Simulation summary

Crystal  Symmetry  System  Functional  Remark  Result
4H-SiC  No. 186  Mg atom occupying a Si lattice site paired with a N atom occupying a C lattice site, charge-state-specific ground-state geometry  HSE06  not checked against measurements  (+1/0) charge transition level above the VBM at -1.5% hydrostatic volume change 0.306 eV; (+1/0) charge transition level above the VBM at +1.5% hydrostatic volume change 0.309 eV; (+1/0) charge transition level above the VBM at -2% biaxial strain in the (001) plane 0.144 eV; (+1/0) charge transition level above the VBM at +2% biaxial strain in the (001) plane 0.280 eV; ε(+1/0) − E_VBM for the lowest-energy orientation under [100] uniaxial stress at -1% strain 0.224 eV; ε(+1/0) − E_VBM for the lowest-energy orientation under [100] uniaxial stress at +1% strain 0.280 eV
bixbyite In2O3  -  C atom occupying an O lattice site paired with a Ga atom occupying an In lattice site, charge-state-specific ground-state geometry  HSE06  the supercell may bias an open shell's anisotropy; not checked against measurements  (+4/+3) charge transition level above the VBM at -1.5% hydrostatic volume change 2.078 eV; (+4/+3) charge transition level above the VBM at +1.5% hydrostatic volume change 2.162 eV; E_v-referenced +4/+3 charge-state transition energy at -2% biaxial strain in the (001) plane, most favourable orientation 1.975 eV; E_v-referenced +4/+3 charge-state transition energy at +2% biaxial strain in the (001) plane, most favourable orientation 2.112 eV; ε(+4/+3) − E_VBM for the lowest-energy orientation under [110] uniaxial stress at -1% strain 2.103 eV; ε(+4/+3) − E_VBM for the lowest-energy orientation under [110] uniaxial stress at +1% strain 2.138 eV